{"formula": "BaS2", "sg": "P63/mmc", "xc": "HSE06+D3", "net moment [μB per atom]": 0.0}
{"formula": "Co2GeSiTa2", "sg": "P21/m", "xc": "r²SCAN", "net moment [μB per atom]": 0.0}
{"formula": "CsBa3HfTa2O9(BO3)", "sg": "P4bm", "xc": "r²SCAN", "net moment [μB per atom]": 0.0}
{"formula": "GdGe30LiSe8Te24", "sg": "P1", "xc": "r²SCAN+rVV10", "remark": "the magnetic order is undecided", "net moment [μB per atom]": 0.1}
{"formula": "BPt2", "sg": "P-3m1", "xc": "r²SCAN", "net moment [μB per atom]": 0.0}
{"formula": "BiHf2LuPt3Sn2", "sg": "Imm2", "xc": "r²SCAN", "net moment [μB per atom]": 0.0}
{"formula": "Au7Sr4", "sg": "P2/m", "xc": "r²SCAN+rVV10", "net moment [μB per atom]": 0.0}
{"formula": "Ba7O17V4", "sg": "R-3m", "xc": "HSE06", "net moment [μB per atom]": 0.0}
{"formula": "Ba4LaS16SbSr12", "sg": "P-1", "xc": "r²SCAN+rVV10", "net moment [μB per atom]": 0.0}
{"formula": "NaO6SbSr3", "sg": "C2", "xc": "r²SCAN", "net moment [μB per atom]": 0.0}
{"formula": "Al2Au2Sr", "sg": "P4/nmm", "xc": "r²SCAN", "net moment [μB per atom]": 0.0}
{"formula": "B4BaO7", "sg": "Pmn21", "xc": "r²SCAN", "net moment [μB per atom]": 0.0}
{"formula": "LuS8V6", "sg": "P-3m1", "xc": "r²SCAN", "remark": "the magnetic order is undecided", "net moment [μB per atom]": 0.3}
{"formula": "Hf7N6Pt2", "sg": "P63/mmc", "xc": "r²SCAN", "net moment [μB per atom]": 0.0}
{"formula": "Al9Mg2Nb4NiSc2Zr2", "sg": "R-3m", "xc": "r²SCAN", "net moment [μB per atom]": 0.0}
{"formula": "Au2CuHg2", "sg": "I4/mmm", "xc": "r²SCAN", "net moment [μB per atom]": 0.0}
{"formula": "La2O7Se2Ti3", "sg": "Cmc21", "xc": "HSE06", "net moment [μB per atom]": 0.0}
{"formula": "C2TiV", "sg": "R-3m", "xc": "r²SCAN+rVV10", "net moment [μB per atom]": 0.0}
{"formula": "Co7Mn", "sg": "Fm-3m", "xc": "r²SCAN", "net moment [μB per atom]": 2.0}
{"formula": "C2CuTi3 MAX phase", "xc": "r²SCAN", "remark": "the magnetic order is undecided", "net moment [μB per atom]": 0.1}
{"formula": "La2O4Sr", "sg": "Fd-3m", "xc": "HSE06", "net moment [μB per atom]": 0.0}
{"formula": "Cs2AlAsS", "sg": "C2/m", "xc": "HSE06+D3", "net moment [μB per atom]": 0.0}
{"formula": "Hf3Li8N8Ti", "sg": "Pm", "xc": "r²SCAN", "net moment [μB per atom]": 0.0}
{"formula": "CdLiNaS4Sn", "sg": "P2/m", "xc": "HSE06+D3", "net moment [μB per atom]": 0.0}